DFT results

Q: What does LAK on r2SCAN geometries give for an O atom (bonded to 2 In, 1 Ga and 1 Zn; 3.44 Å from the defect) at interstitial H (charge -1; as a hydroxyl; nearest metals Ga at 2.3 Å, Zn at 2.6 Å, Ga at 2.7 Å, Ga at 3.0 Å and In at 3.6 Å) in amorphous InGaZnO4 with a low mass density of 5.24 g cm⁻³ (remark: such values missed their lab check; a learned potential made the glass; metals trap two of the electrons, and in HSE06 such forms are almost never as stable as charge +1)?
A: The oxygen-17 quadrupolar coupling C_Q is -2.30 MHz.

Q: What does LAK on r2SCAN geometries give for an O atom (bonded to 3 In and 1 Ga; to 2 In and 1 Ga without the defect; 2.48 Å from the defect) at an O vacancy (charge +2; the missing O was bonded to 2 In and 1 Ga; nearest metals In at 2.1 Å, Ga at 2.5 Å, In at 2.6 Å, In at 3.2 Å and In at 3.3 Å) in In-Ga-O in the amorphous phase (In:Ga at. ratio 1:1) (remark: such values missed their lab check; a learned potential made the glass; includes a lasting rearrangement of the glass)?
A: The oxygen-17 quadrupolar coupling C_Q is 3.40 MHz.